Simulation summary

## C12H13N5O5 [P21]
r2SCAN+rVV10 results
calculated E_gap: 3.1 eV

## CaZrFe2Si2C [Cm]
r2SCAN results
calculated E_gap: 0.0 eV

## Tl2H2S [No. 12]
HSE06 results
calculated E_gap: 1.6 eV

## Ca3P14 [P21/c]
HSE06 results
calculated E_gap: 2.1 eV

## SrTc2F11 [No. 140]
HSE06 results
calculated E_gap: 0.7 eV

## PdRhSe3 [R-3]
HSE06 results
calculated E_gap: 0.0 eV

## Ni2Rh3Ir [P4/mmm]
HSE06 results
calculated E_gap: 0.0 eV

## Fr2Cu2VTe4 [C222]
HSE06 results
calculated E_gap: 0.0 eV

## Sc2PaIO8 [No. 65]
HSE06 results
calculated E_gap: 3.0 eV

## pyrochlore Ca2Ru2O7
HSE06 results
calculated E_gap: 0.8 eV

## La2PdCu [P21/m]
r2SCAN results
calculated E_gap: 0.0 eV

## Ti4VGa3 [No. 140]
r2SCAN results
calculated E_gap: 0.0 eV

## HgVSbI6 [No. 149]
HSE06 results
calculated E_gap: 0.0 eV

## RbLiUSe3 [No. 63]
HSE06 results
calculated E_gap: 2.5 eV

## C11H13BrO [No. 4]
HSE06 results
calculated E_gap: 4.9 eV

## Hf3Ni7P4 [No. 12]
HSE06 results
calculated E_gap: 0.0 eV